First-principles data

Q: What does r²SCAN with semicore states give for a Zn atom (bonded to 4 O at 1.94 to 2.06 Å) (the lower in coupling of 2 such) in a-GaZnO (Ga:Zn = 1:5) (defect-free, quenched sample 3) (remark: such values missed their lab check; a learned potential made the glass)?
A: The ⁶⁷Zn quadrupole coupling constant (C_Q) is -20.8 MHz.

Task: estimate the r²SCAN+rVV10 result for the band of the scissor of NH2 bonded to Hf (mixed with the scissor of NH2 bonded to Hf and Si; 3 modes per cell) at the reacting site before the step N-H* + N-Hf(NH2)3* → (N)2Hf(NH2)2* + NH3 (earlier: HfCl4 binds at N-H and loses Cl as HCl, then NH3 replaces the grafted group's Cl with NH2, releasing HCl (three times)) on β-Si3N4(0001) with 6.0 NH2 and 6.0 NH per nm² (1.5 nm² cell) (remark: not checked against measurements).
Answer: out-of-plane IR intensity per cell 39 km/mol

Task: estimate the rev-vdW-DF2 result for (CH3)2NNH2 adsorbed on Mo(110) precovered with 5.3 I per nm² (1.12 nm² cell).
Answer: net Bader charge of the adsorbate 0.00 e, work function change upon adsorption, ΔΦ -0.52 eV and upper end of the adsorbate's harmonic vibrational spectrum 3271 cm^-1

Task: estimate the RPBE ΔSCF on r²SCAN+rVV10 geometries result for a C atom (in C7H9Ru; bonded to H, 2 C and Ru; one of 4 alike) of the adsorbed product of the step Ru(EtCp)2 → Ru(EtCp)* + EtCp* on clean Ir(111) (coverage 0.98 per nm²) (remark: its lab check passed, but had no case like this; the product may have lower forms).
Answer: BE(C 1s) relative to the Fermi edge with single-line experimental calibration 284.40 eV

Task: estimate the r²SCAN+rVV10 result for a Si atom (in a molecule with no bond to the surface; bonded to 3 O and C) of intact adsorbed (3-aminopropyl)triethoxysilane on α-cristobalite SiO2(101) slab terminated by 2.4 Me3SiO and 2.4 OH groups per nm² of surface (coverage 0.61 per nm²) (remark: one of several forms of this termination).
Answer: distance from Si to its nearest bonded O neighbour 1.63 Å, maximum bond distance r_max(Si–O) 1.64 Å, d_Si-C 1.86 Å and height relative to the topmost heavy atom of the surface before adsorption 1.4 Å

Task: estimate the HISS result for a near-interface Si vacancy at nitrided SiO2 on the polar faces of 4H-SiC (5.8 Å into the 4H-SiC from interface 1, the Si face, (0001), of 4H-SiC against nitrided SiO2, at a site bonded to 4 C, Fermi level at the VBM of 4H-SiC, against Si) (remark: one site in one model; not checked against measurements).
Answer: ΔHf (q = -1) 9.44 eV, ΔHf (q = -2) 12.17 eV and ΔHf (q = -3) 15.93 eV

Task: estimate the RPBE//rev-vdW-DF2 result for Ni(PF3)4 adsorbed on the mixed nickel/silicon-terminated (111) face of NiSi already covered with 1.9 PF3 species per square nanometer (1.54 nm² cell) (remark: the same calculation in rev-vdW-DF2 missed its lab check on clean surfaces).
Answer: E_ads (negative if bound) 0.34 eV and adsorption energy penalty vs. the clean surface (positive = weaker binding) 0.09 eV

Task: estimate the PBEsol on HSE06 geometries result for In incorporated on the Hf sublattice paired with Nb incorporated on the Hf sublattice (In_Hf–Nb_Hf) in monoclinic hafnium dioxide (#14) (charge +1, spin 1/2, about C1 symmetry, nucleus: In with 7 O at 2.09 to 2.34 Å, part of the defect, 2.21 Å from the atom with the most spin) (remark: the isotropic part lacks core polarization).
Answer: A_iso(¹¹⁵In) -72.0 MHz and axial component of the ¹¹⁵In hyperfine tensor, (A∥ − a_iso)/2 -1.10 MHz

Task: estimate the LDA on r²SCAN+rVV10 geometries result for a short-circuited NiAl/PbTiO3/NiAl (001) heterostructure with Ni-terminated NiAl and with PbTiO3 in the tetragonal P4mm phase (16 cation planes thick, ending in TiO2 below and PbO above, CsCl-type NiAl strained to fit the film, abrupt single-domain model, polarized away from the top interface) (remark: not checked against measurements; carriers spilled into the film in r2SCAN+rVV10, so barriers and fields reflect a pinned band edge, not the interface).
Answer: out-of-plane electric field in the film (negative when opposite to the polarization) -3.9 MV/cm

Task: estimate the r²SCAN on HSE06 geometries result for Bi incorporated on the La sublattice (Bi_La) in hexagonal lanthanum(III) oxide (charge +1, spin 1/2, about C3v symmetry, nucleus: O with 1 Bi at 2.14 Å and 3 La at 2.48 to 2.61 Å, with the most spin, mean of 3 alike) (remark: this charge is never the stable one).
Answer: ¹⁷O CQ -5.52 MHz and site spin magnetisation (Voronoi-cell integration) 0.166 electrons

Q: What does TASK give for Sn on In's site with added F near the interface of amorphous HfO2 on amorphous In2O3 (0.3 Å into the amorphous In2O3 from interface 1) (remark: one site in one model; the glass itself may hold the carrier; includes a wider rearrangement of the stack; involves a charge at which the stack's own anions bond to each other; its depth differs with its charge; the same calculation in HSE06 missed its lab check)?
A: The (+2/0) charge transition level above the VBM of amorphous In2O3 is 0.40 eV.

Task: estimate the harmonic transition-state theory on optB88-vdW//rev-vdW-DF2 result for the reaction H2O* → OH* + H* on Ru(10-15) precovered with 0.6 cymene per nm² (1.69 nm² cell, cymene: p-cymene) (remark: the same calculation in rev-vdW-DF2 missed its lab check on clean surfaces' barriers; the search may have missed a lower arrangement of the layer).
Answer: log10 kf(200 °C) in s⁻¹ 7.6, log10 kf(300 °C) in s⁻¹ 8.5, log10 kf(400 °C) in s⁻¹ 9.1 and log10 of the reverse reaction rate per site in s⁻¹ at unit coverages and 300 °C 0.5